First-principles data

## Hf3NbRh12 (Im-3m)
TM results
remark: doubtful: it includes the strain energy of another functional's geometry
ΔHf: -0.70 eV/atom

## tetragonal MgTaRh2 (I4/mmm), (100) slab, 8.4 Å film
vdW-DF3-opt2 results
workfunction: 4.58 eV

## orthorhombic Zr6N2O (Pnnm), (001) slab, 14.6 Å film
DFT-PBEsol results
workfunction: 3.08 eV

## orthorhombic CdGeAsP (I2_12_12_1)
DFT (LDA) results
volume: 23.1 Å³ per atom

## rhombohedral Ag3AuIn4O8 (R-3m)
SevenNet-l3i5+D3(BJ) (machine-learned potential) results
elastic-constant Debye temperature TD: 266.0 K

## trigonal Pt12HfIn7 (P3m1), middle pair
r²SCAN-L results
remark: doubtful: it includes the strain energy of another functional's geometry
pair interaction energy (negative = attractive): -0.563 eV

## tetragonal Rh8Cu (I4/mmm)
DFT-HSE06 results
calculated energy gap: 0.00 eV

## cubic WCrMn4 (F-43m), rhenium-on-tungsten substitution, 1 in 4
TM results
remark: doubtful: it includes the strain energy of another functional's geometry
substitution energy E_sub: -0.29 eV